We ran r2SCAN meta-GGA on the (111) surface of Zr2Ni6Rh (C2/m) and found that its work function is 4.45 eV.
When Dy3Ni3Cu (001) (#63) (no spin) is calculated with r2SCAN meta-GGA, the work function is 3.64 eV.
We ran DFT (PBEsol) on the (111) surface of HfZn (Cmcm) and found that its work function is 4.25 eV.
We ran r2SCAN+rVV10 on BaPtSe2 (010) (#63) and found that its work function is 2.96 eV.
When CoZnGa (001) (#129) is calculated with r2SCAN meta-GGA, the work function is 3.65 eV.
When Zr2Nb2Mn3Fe3Si2 (11-20) (#187) is calculated with r2SCAN meta-GGA, the work function is 4.14 eV.
When the (100) surface of LaRh2P2 (P4/nmm) is calculated with r2SCAN meta-GGA, the work function is 3.85 eV.
When a (201)-oriented surface of NiGe2 (nickel digermanide) (#127) (no spin) is calculated with r2SCAN meta-GGA, the work function is 4.66 eV.
We ran r2SCAN meta-GGA on the (0001) surface of Ti3Mo2GeC4 (P63/mmc) and found that its work function is 5.01 eV.
We ran r2SCAN meta-GGA on Ni4As3P2 (11-22) (#187) (no spin) and found that its work function is 5.03 eV.
When Ni2AlSi (10-16) (#194) (no spin) is calculated with r2SCAN meta-GGA, the work function is 4.55 eV.
When the (001) surface of Mo3Au2Si4 (I4/mmm) is calculated with r2SCAN meta-GGA, the work function is 4.91 eV.
We ran DFT (PBEsol) on Pd2Al5 (105) (#139) and found that its work function is 4.45 eV.
We ran r2SCAN meta-GGA on Cu7Se4 (213) (#141) and found that its work function is 5.28 eV.
We ran DFT (PBEsol) on the (0001) surface of Ta2CdC (P-3m1) and found that its work function is 4.45 eV.
We ran DFT (PBEsol) on VW (110) (#221) and found that its work function is 4.88 eV.
We ran r2SCAN+D4 on the (010) surface of ScGeSe3 (Cmc21) and found that its work function is 5.74 eV.
We ran r2SCAN+rVV10 on Ba2NbSi2 (010) (#72) and found that its work function is 2.00 eV.
We ran r2SCAN meta-GGA on a (111)-oriented surface of Ta2C (ditantalum carbide) (#60) and found that its work function is 3.69 eV.
When the (0001) surface of Sc2Co3Ge (P63/mmc) is calculated with r2SCAN meta-GGA, the work function is 3.39 eV.
When the (001) surface of Ba4Y2O5 (P4/mmm) is calculated with r2SCAN+rVV10, the work function is 2.40 eV.
When Sc2Ta2W3Re2 (0001) (#164) is calculated with r2SCAN+rVV10, the work function is 2.99 eV.
We ran r2SCAN meta-GGA on K2Zr6C3O6 (0001) (#162) and found that its work function is 1.98 eV.
When Zr2Ir (110) (#140) is calculated with r2SCAN meta-GGA, the work function is 3.39 eV.